Compound	Symmetry	Method	Remark	ΔE_mix vs. Fm3̄m Tl₂SCl₆ and Fm3̄m Tl₂SBr₆ [meV per atom]
Tl₂SBr₃Cl₃	Fmm2	LDA	doubtful: the cell and its end members may not have kept one structure	3.397
Tl₂SBr₅Cl	I4mm	HSE	doubtful: the cell and its end members may not have kept one structure	1.717
Tl₂SBr₂Cl₄	I4/mmm	LDA	doubtful: the cell and its end members may not have kept one structure	1.801